Computed values

an O vacancy near the interface of amorphous ZrO2 on amorphous Al2O3, 0.1 Å into the amorphous Al2O3 from interface 1, at a site bonded to 2 Al + 1 Zr by TASK (remark: one site in one model; includes a wider rearrangement of the stack; not converged with the cell's size; a lower structure may be missing; the same calculation in HSE06 missed its lab check) → defect level (+2/0) above E$_{V}$ of a-ZrO$_{2}$ 3.66 eV